{"compound": "Cd2HfSnO6", "space_group": "R3", "method": "DFT-HSE06", "Γ-point frequency of the computational cell's topmost phonon branch [cm^-1]": 754.3, "ΔH_mix relative to CdSnO3 (R3c) and CdHfO3 (R3c) [meV atom⁻¹]": -4.369}
{"compound": "CsCl-type PdAl", "system": "+2.4% (001) biaxial strain", "method": "DFT-PBEsol", "remark": "doubtful: the k-mesh, or the interpolation on it, may be too coarse", "mean atomic volume [A^3/atom]": 14.3}